{"formula": "CaLaMn4Ge4", "sg": "P4/mmm", "xc": "rev-vdW-DF2", "remark": "doubtful: it includes the strain energy of another functional's geometry", "ΔHf [eV/atom]": -0.40}
{"formula": "HfAl2F8", "sg": "C2/m", "xc": "PET-MAD-S 1.6 (machine-learned potential)", "remark": "without LO-TO splitting", "ω_max(Γ) [1/cm]": 646}
{"formula": "VPt2Se3Te3", "sg": "Cm", "xc": "r²SCAN+rVV10", "density of states within about 0.2 eV of the Fermi energy [states/eV per atom]": 0.356, "spin polarisation near the Fermi level [%]": 30.84, "largest on-site spin moment [μ_B]": 1.841}
{"formula": "Fe4CoPd2Ni", "sg": "I4/mmm", "xc": "LDA", "lowest zone-centre optic mode frequency (negative when imaginary) [1/cm]": 87.13}
{"formula": "Ba2WTiO6", "sg": "Fm-3m", "xc": "PET-OMat-S (machine-learned potential)", "lowest zone-centre optic mode frequency (negative when imaginary) [1/cm]": 116.9}
{"formula": "Ru9Pt", "sg": "P-6m2", "xc": "PET-OMat-S (machine-learned potential)", "ΔHf [eV/atom]": 0.00}
{"formula": "ReRuFeAl", "sg": "F-43m", "case": "on the lattice of MnRuFeAl", "xc": "PBEsol+SOC", "net magnetization [μB per atom]": 0.36}
{"formula": "TaMo2S3Se3", "sg": "Cm", "xc": "r²SCAN+rVV10", "density of states within about 0.2 eV of the Fermi energy [states/eV per atom]": 0.291}